formula & space group & method & atomic volume [Å3/atom] \\
\hline
CaPt2AlSn & P4/nmm & DFT (PBEsol) & 19.9 \\